First-principles data

compound & space group & method & ratio of absorption cross-section to particle volume for a small sphere suspended in water at wavelengths of 400 to 700 nm [μm²/μm³] & ratio of absorption cross-section to particle volume for a small sphere suspended in water at wavelengths of 700 to 1350 nm [μm²/μm³] \\
\hline
Ba2AuIn7 & P-4m2 & r2SCAN & 14 & 5.5 \\